Computed values

Task: estimate the SevenNet-l3i5 (machine-learned potential) result for HfV2N (Cmmm).
Answer: lowest optical-branch frequency at the BZ center (negative for an imaginary mode) 75.22 1/cm

Task: estimate the PBEsol+DMFT result for Ni2AuIn2 (P3m1).
Answer: calculated band-gap energy 0.00 eV